DFT (r2SCAN) gives rhombohedral Li2Rh [R32, no. 155] a bulk modulus of 75 GPa.
DFT (r2SCAN) gives trigonal MoTc6C [P3m1, no. 156] a bulk modulus of 307 GPa.
DFT (r2SCAN) predicts that half-Heusler ZrPtSn has a bulk modulus of 146 GPa.
r2SCAN+rVV10 predicts that rhombohedral Mg4Se3S [R3m, no. 160] has a bulk modulus of 71 GPa.